Simulation summary

Compound & Symmetry & System & Functional & Remark & Result \\
\hline
lonsdaleite-type Sn & - & - & PBE & - & C44 17.75 GPa \\
trigonal Al₂Ga₃InP₆ & P3m1 & - & GFN1-xTB (tight binding) & - & bulk elastic modulus 71 GPa \\
rhombohedral As₂GeS₂Te₂ & R3m & at 1.5 GPa & LDA & - & atomic volume 21.5 Å^3/atom \\
trigonal CoCuPt & P3m1 & - & PET-OMat-S (machine-learned potential) & - & bulk elastic modulus 186 GPa \\
tetragonal AgAu₂N & P4/mmm & +1% (001) biaxial strain & PW91 & without LO-TO splitting & top zone-centre optical mode 437 cm-1 \\
monoclinic BLiMgO₃ & C2/c & - & PBEsol & - & lowest Γ-point phonon frequency excluding acoustic modes (imaginary reported as negative) -99.14 cm-1; mean high-frequency relative permittivity 2.898; mean long-wavelength refractive index 1.702 \\
rhombohedral As₂GaIn₄Sb₃ & R3m & - & PBEsol & - & length of lattice vector a 4.430 Å; c lattice constant 54.35 Å; crystal density 5.630 g/cm3; nearest-neighbor distance averaged over all atoms 2.674 Å \\
hexagonal B₄CeCo₆Y & P6/mmm & +1.5% (0001) biaxial strain & PBEsol & - & D(E) averaged from about 0.4 eV below to about 0.4 eV above EF 0.627 states/eV per atom; average in-plane stress (tensile positive) 5.111 GPa \\
SrMgS2 & R-3m & - & PBE & - & length of lattice vector a 3.995 Å; c lattice constant 19.55 Å; crystal density 3.245 g/cm3; nearest-neighbor distance averaged over all atoms 2.766 Å \\
InBNSb & Cm & at 0.5 GPa & r2SCAN+rVV10 & - & computed Eg 0.00 eV \\
tetragonal InLaO₄Pd & I4mm & at 16 GPa & PBE & - & length of lattice vector a 3.904 Å; c lattice constant 11.49 Å; crystal density 8.047 g/cm3; nearest-neighbor distance averaged over all atoms 2.119 Å; d_min(In–first shell) 2.188 Å; longest center-to-vertex distance in the In coordination polyhedron 2.188 Å \\
cubic CsK & Pm3̄m & -3% (001) biaxial strain & r2SCAN & without LO-TO splitting & top zone-centre optical mode 58 cm-1 \\